Simulation summary

| Formula | Symmetry | Method | Result |
|---|---|---|---|
| Cs<sub>2</sub>LiInCl<sub>6</sub> | No. 166 | r²SCAN+rVV10 | rms vibrational amplitude of cesium in the c direction at 298 K 0.159 angstrom; u<sub>rms</sub> of Cs perpendicular to c at 298 K 0.146 angstrom; rms vibrational amplitude of lithium in the c direction at 298 K 0.155 angstrom; u<sub>rms</sub> of Li perpendicular to c at 298 K 0.188 angstrom; rms vibrational amplitude of indium in the c direction at 298 K 0.107 angstrom; u<sub>rms</sub> of In perpendicular to c at 298 K 0.115 angstrom |
| SrZrSi<sub>2</sub>O<sub>7</sub> | No. 14 | DFT-r2SCAN | Sr rms displacement from equilibrium along a, ⟨u_a²⟩^(1/2), at 298 K 0.085 angstrom; √⟨u_b²⟩ of Sr at 298 K 0.093 angstrom; rms vibrational amplitude of strontium in the c direction at 298 K 0.091 angstrom; Zr rms displacement from equilibrium along a, ⟨u_a²⟩^(1/2), at 298 K 0.063 angstrom; √⟨u_b²⟩ of Zr at 298 K 0.064 angstrom; rms vibrational amplitude of zirconium in the c direction at 298 K 0.063 angstrom |
| ZnGeO3 | C2/c | DFT-r2SCAN | Zn rms displacement from equilibrium along a, ⟨u_a²⟩^(1/2), at 298 K 0.099 angstrom; √⟨u_b²⟩ of Zn at 298 K 0.088 angstrom; rms vibrational amplitude of zinc in the c direction at 298 K 0.080 angstrom; Ge rms displacement from equilibrium along a, ⟨u_a²⟩^(1/2), at 298 K 0.069 angstrom; √⟨u_b²⟩ of Ge at 298 K 0.072 angstrom; rms vibrational amplitude of germanium in the c direction at 298 K 0.070 angstrom |
| ScTiSbO<sub>6</sub> | No. 163 | DFT-r2SCAN | rms vibrational amplitude of scandium in the c direction at 298 K 0.065 angstrom; u<sub>rms</sub> of Sc perpendicular to c at 298 K 0.072 angstrom; rms vibrational amplitude of titanium in the c direction at 298 K 0.084 angstrom; u<sub>rms</sub> of Ti perpendicular to c at 298 K 0.061 angstrom; rms vibrational amplitude of antimony in the c direction at 298 K 0.065 angstrom; u<sub>rms</sub> of Sb perpendicular to c at 298 K 0.054 angstrom |
| La<sub>2</sub>Ta<sub>3</sub>O<sub>8</sub>S<sub>2</sub> | No. 58 | DFT-r2SCAN | O rms displacement from equilibrium along a, ⟨u_a²⟩^(1/2), at 298 K 0.080 angstrom; √⟨u_b²⟩ of O at 298 K 0.086 angstrom; rms vibrational amplitude of oxygen in the c direction at 298 K 0.077 angstrom; S rms displacement from equilibrium along a, ⟨u_a²⟩^(1/2), at 298 K 0.081 angstrom; √⟨u_b²⟩ of S at 298 K 0.079 angstrom; rms vibrational amplitude of sulfur in the c direction at 298 K 0.081 angstrom |
| Ti<sub>2</sub>FePtSb<sub>2</sub> | No. 122 | DFT-r2SCAN | rms vibrational amplitude of titanium in the c direction at 298 K 0.069 angstrom; u<sub>rms</sub> of Ti perpendicular to c at 298 K 0.069 angstrom; rms vibrational amplitude of iron in the c direction at 298 K 0.064 angstrom; u<sub>rms</sub> of Fe perpendicular to c at 298 K 0.065 angstrom; rms vibrational amplitude of platinum in the c direction at 298 K 0.063 angstrom; u<sub>rms</sub> of Pt perpendicular to c at 298 K 0.063 angstrom |
| CaLa2ZrO6 | R3 | DFT-r2SCAN | rms vibrational amplitude of calcium in the c direction at 298 K 0.080 angstrom; u<sub>rms</sub> of Ca perpendicular to c at 298 K 0.072 angstrom; rms vibrational amplitude of lanthanum in the c direction at 298 K 0.087 angstrom; u<sub>rms</sub> of La perpendicular to c at 298 K 0.074 angstrom; rms vibrational amplitude of zirconium in the c direction at 298 K 0.071 angstrom; u<sub>rms</sub> of Zr perpendicular to c at 298 K 0.062 angstrom |
| SrRuVO<sub>6</sub> | No. 143 | DFT-r2SCAN | rms vibrational amplitude of strontium in the c direction at 298 K 0.082 angstrom; u<sub>rms</sub> of Sr perpendicular to c at 298 K 0.103 angstrom; rms vibrational amplitude of ruthenium in the c direction at 298 K 0.085 angstrom; u<sub>rms</sub> of Ru perpendicular to c at 298 K 0.071 angstrom; rms vibrational amplitude of vanadium in the c direction at 298 K 0.090 angstrom; u<sub>rms</sub> of V perpendicular to c at 298 K 0.079 angstrom |
| LiYbF4 | I41/a | DFT-r2SCAN | rms vibrational amplitude of lithium in the c direction at 298 K 0.127 angstrom; u<sub>rms</sub> of Li perpendicular to c at 298 K 0.105 angstrom; rms vibrational amplitude of ytterbium in the c direction at 298 K 0.068 angstrom; u<sub>rms</sub> of Yb perpendicular to c at 298 K 0.077 angstrom; rms vibrational amplitude of fluorine in the c direction at 298 K 0.100 angstrom; u<sub>rms</sub> of F perpendicular to c at 298 K 0.104 angstrom |
| TlAgThSe<sub>3</sub> | No. 63 | r²SCAN+rVV10 | Th rms displacement from equilibrium along a, ⟨u_a²⟩^(1/2), at 298 K 0.077 angstrom; √⟨u_b²⟩ of Th at 298 K 0.120 angstrom; rms vibrational amplitude of thorium in the c direction at 298 K 0.089 angstrom; Se rms displacement from equilibrium along a, ⟨u_a²⟩^(1/2), at 298 K 0.105 angstrom; √⟨u_b²⟩ of Se at 298 K 0.115 angstrom; rms vibrational amplitude of selenium in the c direction at 298 K 0.114 angstrom |
| Li<sub>2</sub>O<sub>2</sub> | No. 62 | DFT-r2SCAN | Li rms displacement from equilibrium along a, ⟨u_a²⟩^(1/2), at 298 K 0.105 angstrom; √⟨u_b²⟩ of Li at 298 K 0.112 angstrom; rms vibrational amplitude of lithium in the c direction at 298 K 0.104 angstrom; O rms displacement from equilibrium along a, ⟨u_a²⟩^(1/2), at 298 K 0.089 angstrom; √⟨u_b²⟩ of O at 298 K 0.094 angstrom; rms vibrational amplitude of oxygen in the c direction at 298 K 0.090 angstrom |
| CaMn<sub>2</sub>Bi<sub>2</sub> | No. 11 | DFT-r2SCAN | Bi rms displacement from equilibrium along a, ⟨u_a²⟩^(1/2), at 298 K 0.113 angstrom; √⟨u_b²⟩ of Bi at 298 K 0.127 angstrom; rms vibrational amplitude of bismuth in the c direction at 298 K 0.117 angstrom |
| Zn(H<sub>2</sub>PO<sub>4</sub>)<sub>2</sub>·2H<sub>2</sub>O | No. 14 | r²SCAN+rVV10 | Zn rms displacement from equilibrium along a, ⟨u_a²⟩^(1/2), at 298 K 0.102 angstrom; √⟨u_b²⟩ of Zn at 298 K 0.093 angstrom; rms vibrational amplitude of zinc in the c direction at 298 K 0.098 angstrom; H rms displacement from equilibrium along a, ⟨u_a²⟩^(1/2), at 298 K 0.162 angstrom; √⟨u_b²⟩ of H at 298 K 0.162 angstrom; rms vibrational amplitude of hydrogen in the c direction at 298 K 0.153 angstrom |
| MAB phase Mn<sub>2</sub>AlB<sub>2</sub> | - | DFT-r2SCAN | B rms displacement from equilibrium along a, ⟨u_a²⟩^(1/2), at 298 K 0.058 angstrom; √⟨u_b²⟩ of B at 298 K 0.067 angstrom; rms vibrational amplitude of boron in the c direction at 298 K 0.068 angstrom |
| NiS<sub>2</sub>O<sub>6</sub>F<sub>2</sub> | No. 147 | r²SCAN+U+rVV10 | rms vibrational amplitude of nickel in the c direction at 298 K 0.116 angstrom; u<sub>rms</sub> of Ni perpendicular to c at 298 K 0.091 angstrom; rms vibrational amplitude of sulfur in the c direction at 298 K 0.106 angstrom; u<sub>rms</sub> of S perpendicular to c at 298 K 0.095 angstrom; rms vibrational amplitude of oxygen in the c direction at 298 K 0.143 angstrom; u<sub>rms</sub> of O perpendicular to c at 298 K 0.110 angstrom |
| rhombohedral BN | - | r²SCAN+rVV10 | rms vibrational amplitude of boron in the c direction at 298 K 0.116 angstrom; u<sub>rms</sub> of B perpendicular to c at 298 K 0.051 angstrom; rms vibrational amplitude of nitrogen in the c direction at 298 K 0.127 angstrom; u<sub>rms</sub> of N perpendicular to c at 298 K 0.049 angstrom |
| BaSrTe<sub>2</sub> | No. 123 | r²SCAN+rVV10 | rms vibrational amplitude of barium in the c direction at 298 K 0.109 angstrom; u<sub>rms</sub> of Ba perpendicular to c at 298 K 0.107 angstrom; rms vibrational amplitude of strontium in the c direction at 298 K 0.118 angstrom; u<sub>rms</sub> of Sr perpendicular to c at 298 K 0.119 angstrom; rms vibrational amplitude of tellurium in the c direction at 298 K 0.113 angstrom; u<sub>rms</sub> of Te perpendicular to c at 298 K 0.112 angstrom |
| BaSrRhO<sub>3</sub> | No. 12 | DFT-r2SCAN | Rh rms displacement from equilibrium along a, ⟨u_a²⟩^(1/2), at 298 K 0.065 angstrom; √⟨u_b²⟩ of Rh at 298 K 0.059 angstrom; rms vibrational amplitude of rhodium in the c direction at 298 K 0.074 angstrom; O rms displacement from equilibrium along a, ⟨u_a²⟩^(1/2), at 298 K 0.083 angstrom; √⟨u_b²⟩ of O at 298 K 0.081 angstrom; rms vibrational amplitude of oxygen in the c direction at 298 K 0.104 angstrom |
| CaAgF3 | Pnma | DFT-r2SCAN | Ag rms displacement from equilibrium along a, ⟨u_a²⟩^(1/2), at 298 K 0.130 angstrom; √⟨u_b²⟩ of Ag at 298 K 0.164 angstrom; rms vibrational amplitude of silver in the c direction at 298 K 0.143 angstrom; Ca rms displacement from equilibrium along a, ⟨u_a²⟩^(1/2), at 298 K 0.102 angstrom; √⟨u_b²⟩ of Ca at 298 K 0.107 angstrom; rms vibrational amplitude of calcium in the c direction at 298 K 0.110 angstrom |
| SrMgSn | No. 62 | DFT-r2SCAN | Sr rms displacement from equilibrium along a, ⟨u_a²⟩^(1/2), at 298 K 0.104 angstrom; √⟨u_b²⟩ of Sr at 298 K 0.106 angstrom; rms vibrational amplitude of strontium in the c direction at 298 K 0.112 angstrom; Mg rms displacement from equilibrium along a, ⟨u_a²⟩^(1/2), at 298 K 0.120 angstrom; √⟨u_b²⟩ of Mg at 298 K 0.107 angstrom; rms vibrational amplitude of magnesium in the c direction at 298 K 0.110 angstrom |
| Gd<sub>3</sub>NiAlS<sub>7</sub> | No. 173 | DFT-r2SCAN | rms vibrational amplitude of gadolinium in the c direction at 298 K 0.091 angstrom; u<sub>rms</sub> of Gd perpendicular to c at 298 K 0.090 angstrom; rms vibrational amplitude of nickel in the c direction at 298 K 0.093 angstrom; u<sub>rms</sub> of Ni perpendicular to c at 298 K 0.091 angstrom; rms vibrational amplitude of aluminum in the c direction at 298 K 0.077 angstrom; u<sub>rms</sub> of Al perpendicular to c at 298 K 0.092 angstrom |
| YMoN<sub>3</sub> | No. 40 | DFT-r2SCAN | N rms displacement from equilibrium along a, ⟨u_a²⟩^(1/2), at 298 K 0.074 angstrom; √⟨u_b²⟩ of N at 298 K 0.094 angstrom; rms vibrational amplitude of nitrogen in the c direction at 298 K 0.086 angstrom |
| BiFePtO6 | P-31c | r²SCAN+U | rms vibrational amplitude of bismuth in the c direction at 298 K 0.057 angstrom; u<sub>rms</sub> of Bi perpendicular to c at 298 K 0.059 angstrom; rms vibrational amplitude of iron in the c direction at 298 K 0.076 angstrom; u<sub>rms</sub> of Fe perpendicular to c at 298 K 0.062 angstrom; rms vibrational amplitude of platinum in the c direction at 298 K 0.057 angstrom; u<sub>rms</sub> of Pt perpendicular to c at 298 K 0.050 angstrom |
| NdBr3 | Cmcm | r²SCAN+rVV10 | Nd rms displacement from equilibrium along a, ⟨u_a²⟩^(1/2), at 298 K 0.087 angstrom; √⟨u_b²⟩ of Nd at 298 K 0.133 angstrom; rms vibrational amplitude of neodymium in the c direction at 298 K 0.102 angstrom; Br rms displacement from equilibrium along a, ⟨u_a²⟩^(1/2), at 298 K 0.115 angstrom; √⟨u_b²⟩ of Br at 298 K 0.124 angstrom; rms vibrational amplitude of bromine in the c direction at 298 K 0.116 angstrom |
| Ba<sub>3</sub>Mn<sub>2</sub>IrO<sub>9</sub> | No. 166 | r²SCAN+U | rms vibrational amplitude of barium in the c direction at 298 K 0.098 angstrom; u<sub>rms</sub> of Ba perpendicular to c at 298 K 0.079 angstrom; rms vibrational amplitude of manganese in the c direction at 298 K 0.060 angstrom; u<sub>rms</sub> of Mn perpendicular to c at 298 K 0.062 angstrom; rms vibrational amplitude of iridium in the c direction at 298 K 0.056 angstrom; u<sub>rms</sub> of Ir perpendicular to c at 298 K 0.065 angstrom |
| AgGeF<sub>5</sub> | No. 15 | DFT-r2SCAN | F rms displacement from equilibrium along a, ⟨u_a²⟩^(1/2), at 298 K 0.156 angstrom; √⟨u_b²⟩ of F at 298 K 0.149 angstrom; rms vibrational amplitude of fluorine in the c direction at 298 K 0.157 angstrom |
| Ca<sub>2</sub>BiInO<sub>6</sub> | No. 14 | DFT-r2SCAN | Ca rms displacement from equilibrium along a, ⟨u_a²⟩^(1/2), at 298 K 0.086 angstrom; √⟨u_b²⟩ of Ca at 298 K 0.079 angstrom; rms vibrational amplitude of calcium in the c direction at 298 K 0.096 angstrom; Bi rms displacement from equilibrium along a, ⟨u_a²⟩^(1/2), at 298 K 0.060 angstrom; √⟨u_b²⟩ of Bi at 298 K 0.056 angstrom; rms vibrational amplitude of bismuth in the c direction at 298 K 0.059 angstrom |
| Na2ZnBr4 | Pnma | r²SCAN+rVV10 | Na rms displacement from equilibrium along a, ⟨u_a²⟩^(1/2), at 298 K 0.194 angstrom; √⟨u_b²⟩ of Na at 298 K 0.188 angstrom; rms vibrational amplitude of sodium in the c direction at 298 K 0.179 angstrom; Zn rms displacement from equilibrium along a, ⟨u_a²⟩^(1/2), at 298 K 0.172 angstrom; √⟨u_b²⟩ of Zn at 298 K 0.174 angstrom; rms vibrational amplitude of zinc in the c direction at 298 K 0.138 angstrom |
| Rb2AgAsS4 | P-1 | r²SCAN+rVV10 | Rb rms displacement from equilibrium along a, ⟨u_a²⟩^(1/2), at 298 K 0.171 angstrom; √⟨u_b²⟩ of Rb at 298 K 0.172 angstrom; rms vibrational amplitude of rubidium in the c direction at 298 K 0.182 angstrom; Ag rms displacement from equilibrium along a, ⟨u_a²⟩^(1/2), at 298 K 0.180 angstrom; √⟨u_b²⟩ of Ag at 298 K 0.225 angstrom; rms vibrational amplitude of silver in the c direction at 298 K 0.157 angstrom |
| La<sub>3</sub>AgSnSe<sub>7</sub> | No. 173 | r²SCAN+rVV10 | rms vibrational amplitude of selenium in the c direction at 298 K 0.101 angstrom; u<sub>rms</sub> of Se perpendicular to c at 298 K 0.098 angstrom |
| BaMnF<sub>5</sub> | No. 19 | r²SCAN+U | Ba rms displacement from equilibrium along a, ⟨u_a²⟩^(1/2), at 298 K 0.114 angstrom; √⟨u_b²⟩ of Ba at 298 K 0.104 angstrom; rms vibrational amplitude of barium in the c direction at 298 K 0.097 angstrom; Mn rms displacement from equilibrium along a, ⟨u_a²⟩^(1/2), at 298 K 0.102 angstrom; √⟨u_b²⟩ of Mn at 298 K 0.093 angstrom; rms vibrational amplitude of manganese in the c direction at 298 K 0.086 angstrom |
| BiCuSnS<sub>4</sub> | No. 74 | DFT-r2SCAN | Bi rms displacement from equilibrium along a, ⟨u_a²⟩^(1/2), at 298 K 0.101 angstrom; √⟨u_b²⟩ of Bi at 298 K 0.121 angstrom; rms vibrational amplitude of bismuth in the c direction at 298 K 0.111 angstrom; Cu rms displacement from equilibrium along a, ⟨u_a²⟩^(1/2), at 298 K 0.166 angstrom; √⟨u_b²⟩ of Cu at 298 K 0.112 angstrom; rms vibrational amplitude of copper in the c direction at 298 K 0.131 angstrom |